- RbLu(NH2)4 (C2/c, monoclinic): r2SCAN shifted to the HSE06 gap direct optical absorption onset E_onset at 1 μm⁻¹ 4.07 eV, calculated offset of the absorption onset above the band gap 0.09 eV, direct optical absorption onset E_onset at 10 μm⁻¹ 5.63 eV, direct-transition absorption coefficient α(589 nm) 0.00 per μm, theoretical maximum power conversion efficiency of a 0.5 μm thick solar cell from direct absorption 0.0 %